Simulation summary

crystal & symmetry & method & remark & highest-frequency Γ mode without LO–TO splitting [cm-1] \\
\hline
Hf5Co4Pd & P4/mmm, tetragonal & DFT-PBEsol & without LO-TO splitting & 178 \\
Ta3Te4 & P63/m & DFT-PBEsol & without LO-TO splitting & 207 \\
Ta5Ru3 & P4/mmm, tetragonal & MACE-MPA-0 (machine-learned potential) & without LO-TO splitting & 178 \\
Ba2CN2Br2 & C2/m, monoclinic & DFT-PBEsol & without LO-TO splitting & 1987 \\
Ag2Cu7 & P-31m, trigonal & EAM (force field) & without LO-TO splitting & 217 \\
HfTi2O & Cmmm, orthorhombic & DFT-PBEsol & without LO-TO splitting & 553 \\
BaCa2Sn & Cmcm, orthorhombic & DFT-PBEsol & without LO-TO splitting & 178 \\
TiRh5 & Cmmm & DFT-PBEsol & without LO-TO splitting & 261 \\